First-principles data

With rev-vdW-DF2//r²SCAN+rVV10, we obtain for a neutral C atom on Si's site in clean Si(001)-2×1, strained by −1.5% in its plane (2.29 nm² supercell) (remark: r2SCAN+rVV10 missed its lab check) a segregation energy from the ninth atomic layer to the sixth atomic layer (negative if favourable) of -0.06 eV.
Calculations on a neutral Al atom on Si's site in H-covered Si(001)-2×1, strained by +3.0% in its plane (2.51 nm² cell) with r²SCAN+rVV10 (remark: this method missed its lab check) yield a segregation energy from the ninth to the sixth atomic layer, negative if favourable of -0.01 eV and a segregation energy from the ninth atomic layer to the top atomic layer, with that site's H gone to the gas as ½ H2 (negative if favourable) of -0.15 eV.